Calculated properties

- Ag2Pt3HfSe6 in P-3m1: r2SCAN+rVV10 density 9.68 g/cm³, energy above competing phases 30 meV/atom, cohesive energy 4.57 eV/atom
- Ti7Ir2C6 in R-3m: r²SCAN density 7.86 g/cm³, cohesive energy 7.05 eV/atom, states at Fermi level 0.242 per eV per atom
- Ni4TlPb4Bi8 in Pm: r²SCAN density 9.66 g/cm³, energy above competing phases 34 meV/atom, cohesive energy 2.95 eV/atom, states at Fermi level 0.36 per eV per atom
- HfTaCo3Ga in P63mc, No. 186, spin-restricted: r²SCAN density 12.56 g/cm³, cohesive energy 5.46 eV/atom, states at Fermi level 0.936 per eV per atom
- TaNb2O6 in P42/mnm, No. 136: r²SCAN density 7.19 g/cm³, energy above competing phases 37 meV/atom, cohesive energy 7.02 eV/atom, states at Fermi level 0.24 per eV per atom
- AuIn11Si12Se36 in C2, No. 5: r2SCAN+rVV10 density 5.15 g/cm³, energy above competing phases 19 meV/atom, cohesive energy 3.71 eV/atom
- GeTa2O6 in Cc, No. 9: r²SCAN density 7.64 g/cm³, energy above competing phases 31 meV/atom, cohesive energy 6.77 eV/atom
- Ba3ScRuAsO4 in P4/nmm, No. 129: PBEsol density 6.31 g/cm³, energy above competing phases -21 meV/atom, states at Fermi level 0.10 per eV per atom
- ordered AlSb0.5As0.5 in P-4m2, No. 115: r2SCAN+rVV10 density 4.03 g/cm³, energy above competing phases 37 meV/atom, cohesive energy 3.72 eV/atom
- Na2Ba4O5 in P-1, No. 2: r2SCAN+rVV10 density 5.31 g/cm³, energy above competing phases 67 meV/atom, cohesive energy 4.68 eV/atom
- LiTa2N3 in Pnma, No. 62: r²SCAN density 11.24 g/cm³, energy above competing phases -7 meV/atom, cohesive energy 6.66 eV/atom
- Cu4Be in C2/m: r²SCAN density 8.15 g/cm³, energy above competing phases 20 meV/atom, states at Fermi level 0.26 per eV per atom
- CsSc3Th2Se6 in P-3m1, No. 164: r²SCAN density 6.68 g/cm³, energy above competing phases 34 meV/atom, cohesive energy 5.09 eV/atom, states at Fermi level 0.47 per eV per atom
- Pt5Cd3 in I4/mmm: r²SCAN density 16.53 g/cm³, energy above competing phases -3 meV/atom, cohesive energy 4.28 eV/atom, states at Fermi level 0.56 per eV per atom
- ScNbFeAl3 in Cm, No. 8: r²SCAN density 4.75 g/cm³, energy above competing phases 25 meV/atom, cohesive energy 4.73 eV/atom, states at Fermi level 0.47 per eV per atom
- α-BiFeO3: r²SCAN density 8.34 g/cm³, energy above competing phases 8 meV/atom, cohesive energy 4.57 eV/atom; vs measured: density = 8.33 g/cm³ (rhombohedral R3c, powder, X-ray density, XRD Rietveld)
- AcVO4 in Pnma, No. 62, spin-restricted: r²SCAN density 6.61 g/cm³, cohesive energy 6.52 eV/atom
- Ag22Cu8TiTa8MoTe36Se4 in P-4, No. 81: r2SCAN+rVV10 density 6.58 g/cm³, energy above competing phases 35 meV/atom, cohesive energy 3.77 eV/atom
- InCrO3 in Pnma, No. 62: r2SCAN+U density 6.78 g/cm³, energy above competing phases 39 meV/atom
- Ca(O2)2 in I4/mmm: r²SCAN density 2.68 g/cm³, energy above competing phases 138 meV/atom, cohesive energy 3.84 eV/atom, states at Fermi level 0.22 per eV per atom
- IrBe2Al in Fm-3m, No. 225: r²SCAN density 8.99 g/cm³, energy above competing phases 306 meV/atom, cohesive energy 5.01 eV/atom, states at Fermi level 0.33 per eV per atom
- SrAs2O6 in P-31m, No. 162: r²SCAN density 4.93 g/cm³, energy above competing phases -93 meV/atom, cohesive energy 4.66 eV/atom
- MgWN2 in P-6m2: r²SCAN density 10.05 g/cm³, energy above competing phases 41 meV/atom, cohesive energy 5.85 eV/atom
- TiTa3Pt8 in Amm2: r²SCAN density 18.66 g/cm³, energy above competing phases 0 meV/atom, cohesive energy 7.03 eV/atom, states at Fermi level 0.30 per eV per atom